compound, symmetry, case, theory, remark, result
hafnon (HfSiO4), -, "substitutional F on the O site, charge 0, spin 1/2, about Cs symmetry, nucleus: O with 1 Si at 1.62 Å and 2 Hf at 2.10 to 2.30 Å, 1.62 Å from the atom with the most spin, mean of 2 alike", PBEsol on HSE06 geometries, "this charge is never the stable one; the sign means little, as η is near 1", quadrupole coupling eQVzz/h of ¹⁷O 2.67 MHz
the gas-phase dissociative electron attachment e⁻ + ZrH3(SH) → ZrH3 + SH⁻, -, -, PBE0-D3(BJ)//ωB97X-D3(BJ), not checked against measurements, thermochemical threshold energy at 0 K 1.80 eV
Cl loss from adsorbed MoO(OH)Cl to give MoO(OH)* and Cl* on β-Mo2N(001) with Mo/N termination, -, -, harmonic transition-state theory on optB88-vdW//rev-vdW-DF2, the same calculation in rev-vdW-DF2 missed its lab check on barriers, "log10 of the forward rate constant in s⁻¹ (200 °C) 11.3; log10 of the forward rate constant in s⁻¹ (300 °C) 11.5; log10 of the forward rate constant in s⁻¹ (400 °C) 11.6; log10 of the backward rate constant in s⁻¹ (300 °C, per site at unit coverages) 8.8"
Si–O bond cleavage in Si(OSiH3)F2-OSiH3 (a cluster model of SiO2) by HCl in aqueous solution, -, "3 further explicit waters, etchant at 1 mol/L, its parts already together, an alternative to the lowest path found, direct path with no adduct", LC-ωPBE-D3(BJ)/SMD//B3LYP-D4, this method missed its lab check, Gibbs energy barrier at 25 °C (largest rise from the reactants or any minimum reached first) 93.3 kJ/mol
amorphous In-Zn oxide (In:Zn = 1:1), -, "O atom (neighbours In at 2.11 Å (which has 5 O), In at 2.30 Å (6 O), In at 2.31 Å (6 O), Zn at 2.45 Å (5 O)), defect-free, quenched sample 2", HSE06 ΔSCF on r2SCAN geometries, not checked against measurements; a learned potential made the glass, core-level O 1s binding-energy shift (relative to its element's mean in the defect-free film) -0.38 eV
zinc-blende GeSi, F-43m, "substitutional Zn on the Si site, ordered model, charge -2, no free-carrier scattering, 1e20 defects/cm³, 300 K, relaxation-time approximation", PBEsol (partly with r2SCAN force constants) + T-matrix and Boltzmann transport, "the same calculation in r2SCAN missed its lab check on dopants that give free carriers; the real, disordered material conducts heat much less well", phonon frequency (below which 50% of the heat is carried) 1.3 THz; phonon mean free path (below which 50% of the heat is carried) 930 nm
cyclo[C(CH(CH3)2)CH2CH2CH(CH3)CHCH]* → cyclo[C(CH(CH3)2)CH2CH2C(CH3)CHCH]* + H* on Ru(10-15), -, -, optB88-vdW//rev-vdW-DF2, the same calculation in rev-vdW-DF2 missed its lab check, activation barrier from the adsorbed reactant 0.32 eV
α-Ti, P63/mmc, "O migration by the interstitial mechanism, path: the lowest for long-range travel", r2SCAN, the same calculation in PBEsol missed its lab check, migration volume (positive if pressure raises the barrier) 5.2 Å³; slope of the migration barrier with tensile biaxial strain in the (001) plane -60 meV/%; slope of the migration barrier with tensile strain under uniaxial stress along [100] (minimum over orientations) -33 meV/%; slope of the migration barrier with tensile strain under uniaxial stress along [100] (maximum over orientations) -11 meV/%
low-density amorphous InGaZnO4 (4.75 g/cm³), -, "O atom (bonded to 2 Ga and 1 Zn; 3.10 Å from the defect) at interstitial H (charge +1; as a hydroxyl; nearest metals Zn at 2.4 Å, Zn at 2.4 Å, Ga at 2.7 Å, In at 2.9 Å and Zn at 3.4 Å)", r2SCAN, "not checked against measurements; a learned potential made the glass; without the cell's charged background, about 0.2 eV higher per unit of positive charge; with the core hole its sign may differ", initial-state O 1s binding-energy shift (relative to its element's mean in the defect-free film) 0.57 eV; initial-state O 1s binding-energy shift (relative to the same atom without the defect) 0.12 eV
EtNH2 adsorbed on bare α-Al2O3(0001), -, "coverage 0.73 per nm², intact", RPBE-D3//r2SCAN+rVV10, -, adsorption energy (negative if bound) -1.95 eV
Si, -, Se on a lattice site, DD-RSH-CAM, a further charge may be stable, highest stable charge 2 e; lowest stable charge 0.00 e
pristine Cu(111), -, "reaction Hf(MeCp)2Me(OMe) → C14H19HfO* + H* (by C-H scission; Hf(MeCp)2Me(OMe) = methoxo(methyl)bis(methylcyclopentadienyl)hafnium), 1.48 nm² cell, gas at 10 Pa", transition-state theory on rev-vdW-DF2//r2SCAN+rVV10, this method missed its lab check on sticking probabilities; assumes that the H is carried off, "log10 of the net rate per site in s⁻¹, ignoring competing reactions (150 °C) -7.6; log10 of the net rate per site in s⁻¹, ignoring competing reactions (250 °C) -6.8; log10 of the net rate per site in s⁻¹, ignoring competing reactions (350 °C) -6.2; log10 of the net rate per site in s⁻¹, ignoring competing reactions (450 °C) -5.8"
non-crystalline SiO2 with 4.1 surface OH groups per square nanometer, -, "reaction OH* + OctPO3H2 → C8H18O3P* + H2O (OctPO3H2 = octylphosphonic acid), 2.90 nm² cell", r2SCAN+rVV10, one patch of a glass that a learned potential made; the slab has a lower form, Bader charge of the reacting Si atom at the transition state 3.35 e; Bader charge of the reacting H atom at the transition state 0.66 e
the gas-phase dissociation FeO(OH)2⁺ → Fe(OH)2 + O⁺, -, -, ωB97M-V//ωB97X-D3(BJ), not checked against measurements; the double hybrid and the other functionals disagree; a ground state's spin is unsure; spin-contaminated, dissociation energy at 0 K 6.08 eV
crystalline germanium (Fd-3m) with 2.0×10²⁰ cm⁻³ of tellurium impurities occupying 0.463% of the lattice sites, -, "periodic array of neutral dopants, at the undoped r2SCAN lattice, no spin-orbit coupling, conduction band edge taken at L", r2SCAN, not checked against measurements; its carriers are neither clearly free nor bound, magnetic moment per dopant 0.19 μB; magnetic moment on Te 0.01 μB; magnetic moment on Te's neighbors 0.05 μB
gas-phase ion-pair formation e⁻ + GeH3Ph → GeH2Ph⁺ + H⁻ + e⁻, -, -, PBE0-D3(BJ)//ωB97X-D3(BJ), not checked against measurements, thermochemical threshold energy at 0 K 9.57 eV
gaseous W(CO)4(OH2), -, name: aquatetracarbonyltungsten, binary-encounter-Bethe (BEB) theory on Hartree-Fock orbitals with an ωB97M-V threshold, not checked against measurements; Hartree-Fock's electronic state may differ from DFT's, "electron-impact ionization rate coefficient (Maxwellian electrons, kT = 2 eV) 1.3e-15 m³/s; electron-impact ionization rate coefficient (Maxwellian electrons, kT = 3 eV) 6.8e-15 m³/s; electron-impact ionization rate coefficient (Maxwellian electrons, kT = 5 eV) 3.1e-14 m³/s; electron-impact ionization rate coefficient (Maxwellian electrons, kT = 10 eV) 1.3e-13 m³/s"
the reaction CH3CCHC* → CH2CCHC* + H* on Ni/Si-terminated NiSi(010) (axes b < a < c), -, -, rev-vdW-DF2, not checked against measurements, reaction energy (each species adsorbed separately) 0.21 eV
"freestanding (100)-oriented Hf0.5Zr0.5O2 thin film 6 cation layers thick, cut from the ferroelectric orthorhombic Pca2_1 phase", -, "polar axis c, Hf and Zr in alternate planes, with 2 × (O replaced by 2 F) on each face per 26 Å² cell", PBEsol on r2SCAN+rVV10 geometries, not checked against measurements, "surface energy (mean of both faces, relative to the crystal and free HF and H2O at 0 K) -1.02 J/m²; energy relative to the bulk monoclinic (P21/c) phase and free HF and H2O at 0 K -216.8 meV per cation; energy of the crystal that it was cut from relative to the bulk monoclinic (P21/c) phase 55.2 meV per cation; energy change from the bare film (per O replaced by 2 F, taking up HF and giving off H2O, negative if favorable) -2.045 eV; vacuum level at the polarization's positive face minus that at its negative face -0.09 eV"
decomposition of adsorbed Rh(CH2CHCH2)(CO)2 to adsorbed Rh(CH2CHCH2)(CO) and adsorbed CO on Al/Rh-terminated RhAl(110), -, -, harmonic transition-state theory on r2SCAN+rVV10//rev-vdW-DF2, the same calculation in rev-vdW-DF2 missed its lab check on barriers, "log10 of the forward rate constant in s⁻¹ (200 °C) 10.1; log10 of the forward rate constant in s⁻¹ (300 °C) 10.6; log10 of the forward rate constant in s⁻¹ (400 °C) 11.0; log10 of the backward rate constant in s⁻¹ (300 °C, per site at unit coverages) 5.8; log10 of the reaction probability per collision from the gas (300 °C) 0.0"
an isolated pair of neutral Cd and Lu atoms, -, "lowest electronic state found, relative to the separate atoms", scalar-relativistic CCSD(T), not checked against measurements, interaction energy (0.45 Å apart) 5298.1 eV; interaction energy (1 Å apart) 246.7 eV; interaction energy (1.1 Å apart) 158.0 eV; interaction energy (1.2 Å apart) 103.5 eV; interaction energy (1.3 Å apart) 68.81 eV; interaction energy (1.4 Å apart) 46.29 eV
the reaction TiI4* → TiI3* + I* on Si-terminated TiSi(210) (axes b < c < a), -, -, harmonic transition-state theory on RPBE//rev-vdW-DF2, -, "log10 of the forward rate constant in s⁻¹ (200 °C) 12.3; log10 of the forward rate constant in s⁻¹ (300 °C) 12.3; log10 of the forward rate constant in s⁻¹ (400 °C) 12.3; log10 of the backward rate constant in s⁻¹ (300 °C, per site at unit coverages) 9.0; log10 of the reaction probability per collision from the gas (300 °C) 0.0"
W(110)/amorphous SiO2/W(110) with an excess of 1.8 O atoms nm⁻², -, Si atom (bonded to 4 O at 1.60 to 1.65 Å; 3.3 Å into the amorphous SiO2 from the electrode's outer plane) in a stack, r2SCAN ΔSCF, "atoms' shifts narrowly missed their lab check; one small model of the interface; the stack has a lower, rebuilt form; the shift's zero is unsure by a few tenths of an eV; the frozen core made Si's shifts 12% too large in test molecules", core-level Si 2p binding-energy shift (relative to the mean line 3 to 5.5 Å from the metal in the amorphous SiO2) -0.24 eV
bare RuAl(110), -, "reacted PH3 (split into HP (on Ru) and 2 × H (on Ru)), coverage 1.00 per nm²", r2SCAN on r2SCAN+rVV10 geometries, other products may be lower, work function with the adsorbate 4.51 eV